Computed values

- monoclinic Mg2Ir2Ge (space group No. 15): r2SCAN ΔEf -0.47 eV atom⁻¹